Computed values

r2SCAN+rVV10 run on monoclinic BaHfBr6 (C2/m, monoclinic) finished: electron mass in a direction 6° away from the perpendicular to the b–c plane = 0.98 m_e, electron effective mass along the b axis = 1.2 m_e, electron m* at 6° relative to the c axis = 2.1 m_e
r2SCAN+rVV10 run on monoclinic K2NdTbSe4 (P2/m, monoclinic) finished: electron effective mass along the b axis = 0.48 m_e, electron effective mass in a direction tilted 2 degrees from the a axis = 0.50 m_e, electron effective mass at 2° from the normal to the ab plane = 0.77 m_e
r2SCAN+U run on monoclinic RbCr3O5 (C2/m, monoclinic) finished: electron effective mass in a direction tilted 3 degrees from the a axis = 3.7 m_e, electron effective mass along the b axis = 4.2 m_e, electron effective mass at 3° from the normal to the ab plane = 47 m_e
r²SCAN run on orthorhombic Sr3Mn2N4 (Pnna, orthorhombic) finished: conduction-band effective mass along c = 3.3 m_e, electron mass parallel to the a-axis = 4.8 m_e, electron effective mass along the b axis = 6.0 m_e
r2SCAN+rVV10 run on Tl3Bi2ScTe6 (C2/m) finished: effective mass mn* for electrons 9° away from [10−1] = 0.19 m_e, effective mass mn* for electrons 14° away from [101] = 0.47 m_e, electron effective mass along the b axis = 0.64 m_e
r²SCAN run on rhombohedral Mg2InNpO6 (R3, rhombohedral) finished: conduction-band effective mass along c = 28 m_e
r²SCAN run on Cs2H3AsSeO8 (P-1) finished: electron m* at 6° relative to the c axis = 0.56 m_e, effective electron mass at 6° to the b* axis = 0.58 m_e, electron effective mass in a direction tilted 2 degrees from the a axis = 0.65 m_e
r2SCAN+U run on rhombohedral CsRb2UF6 (R3, rhombohedral) finished: effective mass of electrons in the (001) plane = 0.60 m_e, conduction-band effective mass along c = 0.55 m_e
r2SCAN+rVV10 run on CsHoS2 (P63/mmc) finished: effective mass of electrons in the (001) plane = 0.46 m_e, conduction-band effective mass along c = 0.54 m_e
r²SCAN run on triclinic Sr4Nb3O10(PO4) (P1, triclinic) finished: electron mass parallel to the a-axis = 0.94 m_e, electron effective mass perpendicular to the ac plane = 43 m_e
r2SCAN+rVV10 run on (H3O)HSO4 (P212121) finished: conduction-band effective mass along c = 0.51 m_e, electron mass parallel to the a-axis = 0.52 m_e, electron effective mass along the b axis = 0.54 m_e
r2SCAN+U run on monoclinic NiGa2TeO6 (C2/c, monoclinic) finished: electron effective mass along the b axis = 2.2 m_e, effective mass mn* for electrons 24° away from [10−1] = 2.4 m_e, effective mass mn* for electrons 12° away from [101] = 2.7 m_e
r²SCAN run on monoclinic vanadium dioxide fluoride (VO2F) (Cc, monoclinic) finished: conduction-band effective mass along c = 0.48 m_e, electron effective mass along the b axis = 1.5 m_e
r2SCAN+rVV10 run on monoclinic CsI4 (P21/c, monoclinic) finished: electron effective mass in a direction tilted 17 degrees from the a axis = 5.6 m_e, electron effective mass along the b axis = 12 m_e
r2SCAN+rVV10 run on rhombohedral Tl3Er3PaS8 (R-3m, rhombohedral) finished: effective mass of electrons in the (001) plane = 2.0 m_e, conduction-band effective mass along c = 1.8 m_e
r2SCAN+rVV10 run on trigonal nickel thiogallate (NiGa2S4) (P-3m1, trigonal) finished: effective mass of electrons in the (001) plane = 1.6 m_e, conduction-band effective mass along c = 2.4 m_e
r2SCAN+rVV10 run on tetragonal RbMnBi (P4/nmm, tetragonal) finished: effective mass of electrons in the (001) plane = 0.14 m_e, conduction-band effective mass along c = 0.18 m_e
r2SCAN+rVV10 run on tetragonal GdBi3O4Br4 (P4mm, tetragonal) finished: effective mass of electrons in the (001) plane = 0.26 m_e, conduction-band effective mass along c = 32 m_e
r2SCAN+rVV10 run on orthorhombic Cs2KLuSb2 (Ibam, orthorhombic) finished: conduction-band effective mass along c = 0.71 m_e, electron mass parallel to the a-axis = 0.98 m_e, electron effective mass along the b axis = 0.99 m_e
r2SCAN+rVV10 run on trigonal Nb3SeI4Br3 (P3m1, trigonal) finished: effective mass of electrons in the (001) plane = 5.2 m_e, conduction-band effective mass along c = 1.2 m_e
r2SCAN+rVV10 run on tetragonal K2PbI2F2 (I4/mmm, tetragonal) finished: effective mass of electrons in the (001) plane = 0.65 m_e, conduction-band effective mass along c = 1.1 m_e
r2SCAN+rVV10 run on monoclinic Cs3La2CeSe6 (C2/m, monoclinic) finished: effective electron mass along c* = 0.98 m_e, electron mass parallel to the a-axis = 1.0 m_e, electron effective mass along the b axis = 1.0 m_e
r2SCAN+U run on orthorhombic ZnNiSnO4 (Imma, orthorhombic) finished: conduction-band effective mass along c = 0.27 m_e, electron mass parallel to the a-axis = 0.28 m_e, electron effective mass along the b axis = 0.28 m_e
r2SCAN+rVV10 run on orthorhombic Ba2Ge2Te5 (Pna21, orthorhombic) finished: conduction-band effective mass along c = 0.26 m_e, electron effective mass along the b axis = 0.85 m_e, electron mass parallel to the a-axis = 0.85 m_e